DFT results

[DFT-PBEsol] Mg₃AuAg₂, slab cut parallel to the (101) plane, about 9 Å thick ({310} on the underlying cubic axes): DOS within ~0.2 eV of EF = 0.361 states/eV per atom
[DFT-HSE06] La₂PdGe₂ [C2/m, monoclinic], Ge_Pd⁰, 30-atom cell: DOS within ~0.4 eV of EF = 0.444 states/eV per atom